optB88-vdW predicts that Ba2SrSiO5 (space group I4/mcm) (remark: doubtful: it includes the strain energy of another functional's geometry) has an energy of mixing from Ba3SiO5 and Sr3SiO5 in the I4/mcm structure of 56.43 meV/atom.